First-principles data

trigonal AgAsTeO6 [#163] by a learned potential, on slabs that it relaxed and DFT didn't => mean surface energy of the equilibrium shape, from slabs that a learned potential relaxed and DFT didn't 0.75 J/m², share of the equilibrium shape on its main form of face, from slabs that a learned potential relaxed and DFT didn't 47 %, flatness of the equilibrium shape, from slabs that a learned potential relaxed and DFT didn't 1.91, elongation of the equilibrium shape, from slabs that a learned potential relaxed and DFT didn't 1, sphericity of the equilibrium shape, from slabs that a learned potential relaxed and DFT didn't 0.88
BiTa3O9 [P21/m], neutral O vacancy by r2SCAN meta-GGA => change of the net moment by a vacancy 0.00 μB
tetragonal Ta8W(310) [#139] by r²SCAN+rVV10 => surface energy 3.15 J/m²
tetragonal Pd3Ge [#140] by r2SCAN meta-GGA => net magnetic moment 0.00 μB per atom
rhombohedral Bi2Sb2Te2S [#166] by r²SCAN+D4 => formation energy -0.12 eV per atom
rhombohedral SrBi2Te4 [#166] by r2SCAN meta-GGA => density 6.52 g/cm³, cohesive energy 2.94 eV/atom
cubic Zr2Ir6B(311) [#225] by r2SCAN meta-GGA => work function 4.56 eV
orthorhombic BiInO4 [#65] by r2SCAN meta-GGA => density 8.01 g/cm³, energy above competing phases 30 meV/atom, cohesive energy 3.95 eV/atom
tetragonal Hf2TiO6 [#136] by a search for hops corrected in HSE06 (with a learned potential, which alone relaxed some or all structures) => migration barrier for O by vacancies in all three directions, by HSE06 1.26 eV
Ag2CdSiTe4 [I-42m] by r2SCAN meta-GGA => volume 31.5 Å³ per atom
Sr2Bi2Te5 [P-3m1], (0001) surface by r²SCAN+rVV10 => ionization potential 5.99 eV
monoclinic Cu5Sn2Te7 [#5] by r2SCAN meta-GGA => volume 28.0 Å³ per atom
orthorhombic Ba8Sr2Au3RhO16 [#25] by r2SCAN meta-GGA => density 7.21 g/cm³, energy above competing phases 72 meV/atom, cohesive energy 4.81 eV/atom
C1b MnNiSb(331) by r2SCAN meta-GGA => surface energy 1.36 J/m²
η-Ti4Ni2O(311) by r2SCAN meta-GGA => surface energy 2.40 J/m²
hexagonal NaGeN [#186], V_{N}^{×} by r2SCAN meta-GGA => change of the net moment by a vacancy 1 μB